Simulation summary

[HSE06] β-carborundum, boron incorporated on the carbon sublattice, charge state -1: diagonal element of the isotropic on-site force-constant matrix of B = 27.3 eV/Å²
[RPBE ΔSCF on r2SCAN+rVV10 geometries] pristine NiAl(110), C atom (in CO; bonded to O, and to Ni of the surface) of reacted Ni(CO)4 (split into C3NiO3 (on Al and Ni) and CO (on Ni)), at a coverage of 1.08/nm² (remark: its lab check passed, but had no case like this; other products may be lower): binding energy Eb of the carbon 1s level with respect to the Fermi energy after calibration to one experimental line = 286.01 eV
[r2SCAN] reduced-density amorphous InGaZnO4 (ρ = 4.75 g cm⁻³), O atom (bonded to 3 In; 3.34 Å from the defect) at an O vacancy holding one H (charge +1; as H on metal; the missing O was bonded to 2 In, 1 Ga and 1 Zn; nearest metals Ga at 2.0 Å, In at 2.0 Å, In at 2.5 Å, Zn at 2.8 Å and Zn at 3.5 Å) (remark: such values missed their lab check; a learned potential made the glass): ¹⁷O quadrupolar coupling constant C_Q = 5.82 MHz, quadrupole asymmetry parameter η = 0.65
[r2SCAN-D4//ωB97X-D3(BJ)] the gas-phase dissociative electron attachment e⁻ + CH2BrI → CH2Br⁻ + I (remark: not checked against measurements): thermochemical threshold at 0 K = 1.28 eV
[RPBE//rev-vdW-DF2] the reaction SiIOCH(CH2N(CH3)2)(CH3)* → SiOCH(CH2N(CH3)2)(CH3)* + I* on Ni/Si-terminated NiSi(111): barrier height from the adsorbed reactant to the transition state = 0.05 eV
[ωB97M-V//ωB97X-D3(BJ)] gaseous InH2⁻, anion of: indium dihydride: ground-state spin multiplicity (2S + 1) = 1
[PBEsol on r2SCAN geometries] cubic TiC (titanium(IV) carbide) in Fm-3m, nickel interstitial (remark: not checked against measurements): solution energy of Ni relative to bulk Ni = 5.06 eV
[ωB97M-V//ωB97X-D3(BJ)] TiH2⁻ + H dissociation channel of isolated TiH3⁻ (remark: not checked against measurements; a ground state's spin is unsure): dissociation energy (T = 0 K) = 3.19 eV
[r2SCAN] tetragonal BaPd2P4 in I4/mmm, at the r2SCAN equilibrium geometry: ballistic-limit conductance per cross-sectional area, current crossing the (001) plane = 0.201 ×10¹⁵ S/m², ballistic-limit conductance per cross-sectional area, current crossing the (100) plane = 0.248 ×10¹⁵ S/m², ballistic-limit conductance per cross-sectional area, current crossing the (110) plane = 0.266 ×10¹⁵ S/m², ballistic-limit conductance per cross-sectional area, current crossing the (101) plane = 0.236 ×10¹⁵ S/m², ballistic-limit conductance per cross-sectional area, current crossing the (111) plane = 0.247 ×10¹⁵ S/m²
[r2SCAN + a Boltzmann size-effect model] η2-CuAl in C2/m, (101) single crystal, in-plane transport perpendicular to [010], fully diffuse surface scattering (p = 0) (remark: not checked against measurements; its bulk resistivity comes from a calculation that missed its lab check): ρ(295 K) of a square wire, w = h = 5 nm = 30.7 uOhm cm, ρ(295 K) of a square wire, w = h = 10 nm = 17.9 uOhm cm, ρ(295 K) of a square wire, w = h = 20 nm = 11.4 uOhm cm
[PW6B95-D3(BJ)//ωB97X-D3(BJ)] the gas-phase reaction SiCl(CH3)3 + SiH3NHSiH3 → Si(CH3)3(N(SiH3)2) + HCl, second reactant: a molecular model of an imide bridge; surface modeled: silicon nitride (remark: not checked against measurements): ΔHr(T = 298 K) = 37.0 kJ/mol
[r2SCAN] the Rh adatom on Rh/Si-terminated MnP-type RhSi(101), top atoms shifted to the lowest form found in the cut's own cell (remark: not checked against measurements; uses lower magnetic states in which it wasn't relaxed): harmonic TST attempt frequency for the [010] hop = 6.8 THz, abs(ν‡), imaginary mode at the transition state, along [010] = 1.3 THz
[transition-state theory on r2SCAN+rVV10] OH-terminated amorphous SiO2 (4.1 OH nm⁻²), etch step (*O)2SiF2 + HBr(g) → (*O)SiBrF2 + *OH (HBr breaking the Si-O back bond; once the site has reacted with 1 HF), fourfold-coordinated Si, initially 1.57/1.58 Å from its F neighbors and 1.60/1.61 Å from its O neighbors, 1.61 Å bond dissociates, 1.45 nm² simulation cell (remark: this method missed its lab check on barriers; one patch of a glass that a learned potential made; one site of one small amorphous model; the surface is metastable, as it has a lower form): decadic logarithm of the barrier-crossing frequency per vacant site in s⁻¹ from the gas at 1 Torr and 25 °C = -13.4, decadic logarithm of the barrier-crossing frequency per vacant site in s⁻¹ from the gas at 1 Torr and 250 °C = -6.8, decadic logarithm of the barrier-crossing frequency per vacant site in s⁻¹ from the gas at 1 Torr and 600 °C = -3.2, common logarithm of the rate coefficient in s⁻¹ for crossing the barrier from the adsorbed state at 25 °C = -9.7, common logarithm of the rate coefficient in s⁻¹ for crossing the barrier from the adsorbed state at 250 °C = -0.5, common logarithm of the rate coefficient in s⁻¹ for crossing the barrier from the adsorbed state at 600 °C = 4.4
[PBEsol ΔSCF on HSE06 geometries] Al2O3 on As-terminated GaAs(001), O atom (bonded to 3 Al at 1.72 to 1.86 Å; 5.9 Å into the amorphous Al2O3 from the interface) in a stack (remark: atoms' shifts narrowly missed their lab check; one small model of the interface): O 1s binding energy shift relative to the average inside the amorphous Al2O3 = -0.01 eV, initial-state O 1s CLS (vs. a-Al2O3 interior average) = -0.07 eV, final-state contribution to the O 1s core-level shift relative to the mean line inside the amorphous Al2O3 = 0.06 eV
[HSE06 on r2SCAN geometries] amorphous oxide with a metal composition of In:Ga:Zn = 1:3:6, Zn atom (bonded to 3 O; 3.34 Å from the defect) at an O vacancy holding one H (charge -1; as H on metal; the missing O was bonded to 1 Ga and 2 Zn; nearest metals Ga at 1.5 Å, Zn at 1.7 Å, Zn at 1.8 Å, Zn at 2.7 Å and Ga at 3.3 Å) (remark: such values missed their lab check; a learned potential made the glass; metals trap two of the electrons, and in HSE06 such forms are almost never as stable as charge +1): ⁶⁷Zn quadrupole coupling C_Q (eQV_zz/h) = 56.9 MHz
[DLPNO-CCSD(T)/CBS//B3LYP-D4 plus ωB97M-V/SMD solvation] reaction of aqueous HF with SiH(GeH3)F-H (a cluster model of SiGe) that breaks the Si-H bond, associative attack at 1 molar etchant, with 3 more water molecules included explicitly (remark: this method missed its lab check): Gibbs energy of activation at 25 °C taken as the largest increase from the reactants or any preceding minimum = 71.6 kJ/mol, base-10 logarithm of the per-bond Eyring rate in s⁻¹ at 25 °C and an etchant concentration of 1 mol L⁻¹ = 0.2